DFT results

Crystal & Space group & Functional & Lowest optical-branch frequency at the BZ center (negative for an imaginary mode) [cm⁻¹] & Direction-averaged lattice contribution to the thermal conductivity at room temperature [W m-1 K-1] & Mean κ$_{lat}$ of the monoisotopic crystal at room temperature [W m-1 K-1] \\
\hline
Zn$_{2}$SSe & Pmn2$_{1}$, no. 31 & DFT (r2SCAN) & 66.10 & 16.95 & 17.80 \\